First-principles data

We ran DFT (r2SCAN) on an O atom (neighbours Zn at 1.91 Å (which has 4 O), In at 2.07 Å (4 O), In at 2.20 Å (5 O); 2.87 Å from the defect) at an O vacancy (charge 0; the missing O was bonded to 3 In; nearest metals In at 1.8 Å, In at 1.9 Å, In at 2.3 Å, Ga at 3.2 Å and Zn at 3.6 Å) in low-density amorphous InGaZnO4 (4.75 g/cm³) (remark: such values missed their lab check; a learned potential made the glass) and found that its electric quadrupole coupling constant C_Q of the O-17 nucleus is 4.74 MHz and its quadrupolar asymmetry is 0.63.